DFT results

Ti6TeS (space group Amm2), Amm2 order with 0% unlike pairs by HISS+SOC => calculated VBM–CBM gap 0.0 eV
C32H22O2 (space group P21/c, No. 14) by TASK => calculated VBM–CBM gap 2.1 eV
C22H18B2 (space group P21/c), at 4 GPa by r2SCAN+D4 => calculated VBM–CBM gap 1.9 eV
rhenium molybdenum sulfide (ReMo3S8) (space group Imm2, No. 44) by rVV10 => calculated VBM–CBM gap 0.0 eV
GeSi7C2 (space group R3m), -1% biaxial strain in the (11-20) plane by DFT (r2SCAN) => calculated VBM–CBM gap 0.0 eV
CuAg2PO4 (space group P1, No. 1) by ωB97X => calculated VBM–CBM gap 6.7 eV
C6Cl2N2S4 (space group P21/c), at 4 GPa by DD-r2SCANH => calculated VBM–CBM gap 1.1 eV
RuLiSi2O6 (space group R3, No. 146) by hybrid DFT (HSE06) => calculated VBM–CBM gap 2.1 eV
alpha-As2Te3, ε_biax = -2.4% in the (100) plane by rev-vdW-DF2 => calculated VBM–CBM gap 0.2 eV; vs expt.: unstrained As2Te3 (C2/m): band gap = 1.0 eV (298 K)
C14H10Bi4 (space group P-1, No. 2) by TASK => calculated VBM–CBM gap 0.0 eV
iron cobalt silicide (Fe6CoSi) (space group P4/mmm, No. 123) by DFT-PBEsol => calculated VBM–CBM gap 0.0 eV
TaNO2F6 (space group C2/m, No. 12), under an applied pressure of 1 GPa by vdW-DF-cx => calculated VBM–CBM gap 3.2 eV